Calculated properties

solid Zn2(C17H32N3)2(Et)2 (C17H32N3 has SMILES CCN(CC)C(=NC1CCCCC1)[N-]C1CCCCC1), molecular crystal, space group P-1 / rev-vdW-DF2 / Zn-N bond length (avg.): 2.007 angstrom / Zn-C bond length (avg.): 1.983 angstrom / shortest nonbonded H...H distance between molecules: 2.06 angstrom / closest intermolecular C···H contact: 2.67 angstrom / shortest nonbonded C...C distance between molecules: 3.62 angstrom